Within r²SCAN, triclinic TlN₂O₆ (P1, triclinic) is found to have an elastic tensor component C45 of 3.0 GPa, an elastic tensor component C46 of -1.1 GPa and an elastic tensor component C56 of -1.0 GPa. orthorhombic Pd₃NiY₄ (Pmm2, orthorhombic) was studied in r²SCAN, where its reflectivity at 450 nm equals 48 %, its reflectivity at 550 nm equals 51 %, its reflectivity at 633 nm equals 53 % and its reflectivity at 650 nm equals 53 %. Within r2SCAN+rVV10, Bi2Sn2S5 (P-3m1) is found to have a shear elastic modulus of 24.2 GPa, an E-modulus of 60.6 GPa, a Poisson ratio (ν) of 0.26, a calculated density of 5.94 g/cc, a bulk modulus under hydrostatic loading of 38.8 GPa and an elastic anisotropy index Aᵁ of 1.3. rhombohedral AgSr₂Si (R3m, rhombohedral) was studied in r2SCAN+rVV10, where its resistivity × MFP, worst axis equals 55.9 ×10⁻¹⁶ Ω m² and its degree of spin polarization of the current equals -18 %.